Calculated properties

Crystal, Symmetry, Case, Method, E_form [eV]
In2 Pd1, "Im-3m, #229", "neutral vacant palladium site, palladium chemical potential at its upper limit", r2SCAN, -0.26
Cd3 I5, "C2/m, #12", "neutral vacant cadmium site, cadmium chemical potential at its upper limit", r2SCAN+rVV10, 0.87
In2 O9 Te3, "P63/m, #176", "neutral vacant oxygen site, oxygen chemical potential at its upper limit", HSE06, 2.50
As2 Pt2 Ru1 Sb2 Te2, "Pbca, #61", "neutral vacant antimony site, antimony chemical potential at its upper limit", r2SCAN+rVV10, 3.41
K3AgHgSb2, Pc, "neutral Ag vacancy, Ag-rich", r2SCAN, 0.94
Lu3Al5O12, Ia-3d, "neutral O vacancy, O-rich", HSE06, 6.59
ordered Na0.5Li0.5ScHf2S6, "Cm, #8", "neutral vacant sulfur site, sulfur chemical potential at its upper limit", r2SCAN, 4.30
Au1 Cu1 Hf1, "P4/nmm, #129", "neutral vacant copper site, copper chemical potential at its upper limit", r2SCAN, 0.78
Ag1 Lu1 O6 Si2, "C2/c, #15", "neutral vacant oxygen site, oxygen chemical potential at its upper limit", HSE06, 5.08
PdCu2Be3, P-3m1, "neutral Cu vacancy, Cu-rich", r2SCAN+rVV10, 1.22
half-Heusler ZrNiGe, "F-43m, #216", "neutral vacant nickel site, nickel chemical potential at its upper limit", r2SCAN, 1.40
Sb1 Te26 Tm16, "C2, #5", "neutral vacant tellurium site, tellurium chemical potential at its upper limit", r2SCAN+rVV10, 0.80
Hg4 Ir4 O13, "F-43m, #216", "neutral vacant oxygen site, oxygen chemical potential at its upper limit", r2SCAN, -0.15
ordered Hg0.5Cd0.25Zn0.25S, "I-42m, #121", "neutral vacant zinc site, zinc chemical potential at its upper limit", r2SCAN, 3.82
ordered Ba0.75Sr0.25TiO3, "I4mm, #107", "neutral vacant oxygen site, oxygen chemical potential at its upper limit", r2SCAN, 5.17
Sc3Ga5O12, Ia-3d, "neutral O vacancy, O-rich", HSE06, 4.27
Cu6 La7 O21 Rh1, "R-3, #148", "neutral vacant copper site, copper chemical potential at its upper limit", r2SCAN, 3.03
1T-tin diselenide, -, "neutral vacant selenium site, selenium chemical potential at its upper limit", r2SCAN+rVV10, 1.82
Hf2 Sb1, "C2/m, #12", "neutral vacant hafnium site, hafnium chemical potential at its upper limit", r2SCAN, 2.06
Hf3 N6 Y2, "C2/m, #12", "neutral vacant nitrogen site, nitrogen chemical potential at its upper limit", r2SCAN, 3.24
Al13 Ga8 Li8 Mg2 N31 Si1 Sr8, "P1, #1", "neutral vacant gallium site, gallium chemical potential at its upper limit", r2SCAN, 1.15
Ag1 At1 Cd26 Se26, "F-43m, #216", "neutral vacant astatine site, astatine chemical potential at its upper limit", r2SCAN, 2.08
As2 Cd1 Hf1 Pt2, "I-42d, #122", "neutral vacant cadmium site, cadmium chemical potential at its upper limit", r2SCAN, 0.88
Ba1 Ir1 Si3, "I4mm, #107", "neutral vacant barium site, barium chemical potential at its upper limit", r2SCAN, 3.73